DFT results

PET-OMat-S (machine-learned potential) predicts that Ti4NbWAl6 [No. 12] has a lowest ω_opt(Γ) (< 0 if imaginary) of 102.2 1/cm.
r²SCAN predicts that Ba2Cl5 [No. 72] has a lowest ω_opt(Γ) (< 0 if imaginary) of 57.32 1/cm.
optB86b-vdW gives HgI (dimercury diiodide) [No. 67] a lowest ω_opt(Γ) (< 0 if imaginary) of -63.15 1/cm.
GGA-PBEsol predicts that MgS (magnesium monosulfide) [No. 136] (+2% (110) biaxial strain) has a lowest ω_opt(Γ) (< 0 if imaginary) of 47.27 1/cm, an average κ_L at room temperature of 16.48 W/mK, a lattice thermal conductivity perpendicular to the c axis at room temperature of 14.42 W/mK, a κ_ph ∥ c at room temperature of 20.61 W/mK and an average κ_L at room temperature (isotopically pure) of 16.97 W/mK.
HSE predicts that WMoIrPt [No. 47] has a lowest ω_opt(Γ) (< 0 if imaginary) of 85.14 1/cm.
r²SCAN predicts that Fe2Pd [No. 65] (remark: doubtful: it relaxed to a cell whose proportions differ from the given one's by over 8%) has a lowest ω_opt(Γ) (< 0 if imaginary) of 108.4 1/cm.
r2SCAN+D3(BJ) predicts that Li2TiF6 (lithium hexafluorotitanate) [No. 162] (under +3.38% shear between [0001] and [1-100]) has a lowest ω_opt(Γ) (< 0 if imaginary) of 181.3 1/cm, a mean clamped-ion dielectric constant of 2.476 and a static refractive index n(0) averaged over directions of 1.574.
GGA-PBEsol predicts that CdSnZn2Te4 [No. 82] (uniaxial strain ∥ [001]: +1.5%) has a lowest ω_opt(Γ) (< 0 if imaginary) of 24.41 1/cm.
GGA-PBEsol predicts that RaMg2S2O [Immm] has a lowest ω_opt(Γ) (< 0 if imaginary) of -83.69 1/cm, a mean clamped-ion dielectric constant of 4.947 and a static refractive index n(0) averaged over directions of 2.224.
r²SCAN gives Ba3BrCl5 [Amm2] a lowest ω_opt(Γ) (< 0 if imaginary) of 30.70 1/cm, a mean clamped-ion dielectric constant of 3.119 and a static refractive index n(0) averaged over directions of 1.766.
GGA-PBEsol gives MnCo2Sn3 [No. 65] (+1% (100) biaxial strain) a lowest ω_opt(Γ) (< 0 if imaginary) of 86.99 1/cm.
r²SCAN gives Hg3Al3Sb3SO2 [No. 8] a lowest ω_opt(Γ) (< 0 if imaginary) of 27.61 1/cm.
r²SCAN gives In3Al2P2As3 [R3m] (+1% biaxial strain in the (0001) plane) a lowest ω_opt(Γ) (< 0 if imaginary) of 37.80 1/cm.
GGA-PBEsol predicts that K4CaSnSe2Te2 [No. 6] has a lowest ω_opt(Γ) (< 0 if imaginary) of 19.00 1/cm, a mean clamped-ion dielectric constant of 4.839 and a static refractive index n(0) averaged over directions of 2.200.
Experiment gives CuAlO2 (delafossite, R-3m) a thermal conductivity of 3.5 W/(m K) (298 K) and a thermal conductivity of 3.5 W/(m K) (298 K, bulk material). GGA-PBEsol gives 2H-copper(I) aluminate [No. 194] a lowest ω_opt(Γ) (< 0 if imaginary) of 71.51 1/cm, an average κ_L at room temperature of 60.39 W/mK, a lattice thermal conductivity perpendicular to the c axis at room temperature of 53.84 W/mK, a κ_ph ∥ c at room temperature of 73.47 W/mK and an average κ_L at room temperature (isotopically pure) of 61.22 W/mK.
GGA-PBEsol gives HfTaZn [No. 69] a lowest ω_opt(Γ) (< 0 if imaginary) of 47.84 1/cm, a total EPC strength λ of 0.533 and an electron mean free path at room temperature of 3.126 nm.
LDA gives RbLiWO4 [No. 82] (uniaxial strain ∥ [001]: -1.2%) a lowest ω_opt(Γ) (< 0 if imaginary) of 90.93 1/cm.
r²SCAN gives AgCuMgSnTe4 [No. 82] a lowest ω_opt(Γ) (< 0 if imaginary) of 37.97 1/cm.
HSE gives MoRh [P4/mmm] a lowest ω_opt(Γ) (< 0 if imaginary) of 152.2 1/cm.
r2SCAN+rVV10 gives TiTeH2 [R-3m] a lowest ω_opt(Γ) (< 0 if imaginary) of 49.57 1/cm.
PET-OMat-S (machine-learned potential) predicts that NbW2MoC4 [Cmm2] has a lowest ω_opt(Γ) (< 0 if imaginary) of 191.9 1/cm.
PET-OMat-S (machine-learned potential) gives Ge3Si11 [No. 160] (uniaxial strain ∥ [1-100]: +0.8%) a lowest ω_opt(Γ) (< 0 if imaginary) of 53.06 1/cm.
GGA-PBEsol predicts that Ni2AgZn [No. 123] (under 6 GPa) has a lowest ω_opt(Γ) (< 0 if imaginary) of 144.3 1/cm.
MACE-MPA-0 (machine-learned potential) gives CrCuTe4 [P2/m] a lowest ω_opt(Γ) (< 0 if imaginary) of 46.88 1/cm.